Calculated properties

Q: What does r2SCAN+rVV10 give for potassium gallium antimonide (KGaSb4) (Pnma)?
A: The mean K Bader volume is 22.7 Å³, the mean Ga Bader volume is 19.8 Å³ and the mean Sb Bader volume is 38.0 Å³.

Q: What does r2SCAN shifted to the HSE06 gap give for thallium cadmium tin fluoride (Tl3Cd2SnF9) (P-3m1)?
A: The refractive index extrapolated to infinite wavelength is 1.83, the optical permittivity ε_opt is 3.36, the RI at 589 nm is 1.89, the long-wavelength refractive-index anisotropy is 0.008, the optical anisotropy Δn (589 nm) is 0.019 and the constringence is 16.

Q: What does r2SCAN meta-GGA give for Cs3(HSeO4)(SeO4) (P21/m)?
A: The O 2p electron count per atom (filled states) is 4.9 and the band center ε_2p − E_VBM of occupied O states is -1.93 eV.

Q: What does r2SCAN meta-GGA give for intermetallic Sr2Pd2Cu (C2/c)?
A: The Pd 4d electron count per atom (filled states) is 9.6, the centre of gravity of the occupied Pd 4d states with respect to the Fermi energy is -2.87 eV, the Cu 3d electron count per atom (filled states) is 9.8 and the centre of gravity of the occupied Cu 3d states with respect to the Fermi energy is -2.50 eV.